Simulation summary

L11 PtCu [R-3m], Vac_Cu[0], 32-atom cell
functional: DFT-PBE
density of states N(E) averaged over approximately EF ± 0.4 eV: 0.574 states/eV per atom

RuCoNiAl3 [P3m1]
functional: DFT (LDA)
density of states N(E) averaged over approximately EF ± 0.4 eV: 0.420 states/eV per atom